[HSE06 ΔSCF on r2SCAN geometries] amorphous InGaZnO4 (cooled at 3 K/ps), In atom (neighbours O at 2.12, 2.12, 2.27, 2.40 and 2.46 Å; H at 1.75 Å; nearest metal In at 3.23 Å; 1.75 Å from the defect) at an O vacancy holding one H (charge -1; as H on metal; the missing O was bonded to 2 In and 1 Ga; nearest metals Ga at 1.5 Å, In at 1.8 Å, In at 2.3 Å, Zn at 3.1 Å and Zn at 3.2 Å) (remark: not checked against measurements; a learned potential made the glass; it may ionize in a larger cell; metals trap two of the electrons, and in HSE06 such forms are almost never as stable as charge +1; without the cell's charged background, about 0.2 eV higher per unit of positive charge): In 3d BE shift vs. mean In BE of the defect-free film = -0.60 eV